Computed values

* a-Si3N4 with 4.3 NH2 sites and 4.3 NH sites per nm² of surface, Zr atom (bonded to 4 Cl, and to 2 N of the surface) of intact adsorbed ZrCl4, coverage 0.86 per nm²: r2SCAN ΔSCF on r2SCAN+rVV10 geometries (remark: not checked against measurements; one small patch, and a learned potential made the glass; the surface is metastable, as it has a lower form; less sure for a transition metal in a compound) ΔBE_initial(Zr 3d5/2) vs. Zr bonded to 4 Cl in ZrCl4(g) -1.70 eV